Calculated properties

Task: estimate the transition-state theory on r2SCAN+rVV10 (no better than guessing on published processes) result for the initial uptake of (1,3-cyclohexadiene)(p-cymene)ruthenium with no inhibitor on bare Ru(0001) vs. a-HfO$_{2}$ (6.7 OH/nm²) (precursor supplied at 10 Pa) (remark: this method missed its lab check on sticking probabilities; first steps on ideal surfaces, not a film's selectivity; one patch of a glass that a learned potential made; the limits are for a further step that takes 1 s or no time; this approach missed its lab check on selectivity; uptake on HfO2 may be too low; uptake on Ru(0001) may be too high).
Answer: minimum log10 ratio of the uptake rate on Ru(0001) to that on HfO$_{2}$ at 150 °C 0.0, minimum log10 ratio of the uptake rate on Ru(0001) to that on HfO$_{2}$ at 250 °C 3.5, minimum log10 ratio of the uptake rate on Ru(0001) to that on HfO$_{2}$ at 350 °C 4.0, upper limit of the log10 uptake-rate ratio Ru(0001)/HfO$_{2}$ at 150 °C 8.8, upper limit of the log10 uptake-rate ratio Ru(0001)/HfO$_{2}$ at 250 °C 11.0 and upper limit of the log10 uptake-rate ratio Ru(0001)/HfO$_{2}$ at 350 °C 12.5